Calculated properties

Q: What does r2SCAN+rVV10 give for C9H12N4O4S [P-1, triclinic]?
A: The electrons per atom (filled shells, N 2p) is 3.4, the band centre from the valence band top (filled shells, N 2p) is -5.69 eV, the electrons per atom (filled shells, S 3p) is 4.3 and the band centre from the valence band top (filled shells, S 3p) is -1.25 eV.

Q: What does DFT-r2SCAN give for Ag2ScNpO6 [P2_1/c, monoclinic]?
A: The energy above hull is 46 meV/atom, the cohesive energy is 5.31 eV/atom, the density is 7.66 g/cm³ and the formation energy with spin-orbit coupling is -2.228 eV/atom.